First-principles data

Si: the Si(001) surface with 1 C and 2 H added, and 2 Si removed, structure 6e1ddb | r2SCAN | ΔE vs. initial structure -2.01 eV
Al2O3: the α-Al2O3(0001) surface with 2 F and 2 H added, structure 9bb32c | PBEsol | ΔE vs. initial structure 0.28 eV
HfO2: monoclinic HfO2 with 2 F and 1 Ti added, and 1 Hf and 1 O removed, structure faf289 | PBEsol | ΔE vs. initial structure -0.19 eV
SiC: 4H-SiC with 3 C added and 1 Si removed, structure ba263c | PBEsol | ΔE vs. initial structure 0.86 eV